Calculated properties

When Ba2LaAlTe5(100) (space group Cmc2_1, no. 36) (outermost layer half a plane of Ba2LaAlTe5, subsurface Ba2LaAlTe5) is calculated with r²SCAN+rVV10, the Al surface-atom displacement along the outward normal, referenced to the slab center is -0.57 Å, the Ba surface-atom displacement along the outward normal, referenced to the slab center is -0.19 Å and the La surface-atom displacement along the outward normal, referenced to the slab center is -0.28 Å.

When the Au_Si–Si_i center in silicon (Si) is calculated with HSE06 (remark: shallow levels aren't counted), the lowest stable charge state is -1 e.